NiB (nickel monoboride) [P6_3/mmc, #194], +1% biaxial strain in the (0001) plane by WC → DOS near E_F (about ±0.2 eV) 0.551 states/eV per atom, mean Fermi speed 3.842 10⁵ m/s